DFT results

Formula; System; Method; Remark; ZPE correction to E_perm from Br2 gas [eV]
additional Br atom in a-Ru50Ta50; avg. across cells; DFT-r2SCAN; "not checked against measurements; the chain of hops may not join up in DFT; a learned potential made the glass"; 0.02